Computed values

With DFT (r2SCAN), we obtain for Ga₂Pd₃Ca in P6/mmm an intensity reflection coefficient at 450 nm of 53 %, an intensity reflection coefficient at 550 nm of 67 %, an intensity reflection coefficient at 633 nm of 70 % and an intensity reflection coefficient at 650 nm of 69 %.

With DFT (r2SCAN), we obtain for Cu₂Ni₂Mg₇ in C2/m an intensity reflection coefficient at 450 nm of 69 %, an intensity reflection coefficient at 550 nm of 73 %, an intensity reflection coefficient at 633 nm of 72 % and an intensity reflection coefficient at 650 nm of 72 %.